compound & space group & functional & ΔE$_{f}$ [eV per atom] \\
\hline
hexagonal NaBeP & P6$_{3}$/mmc & MACE-MPA-0 (machine-learned potential) & -0.48 \\
Ti3SiO & Cmcm & DFT-HSE06 & -1.57 \\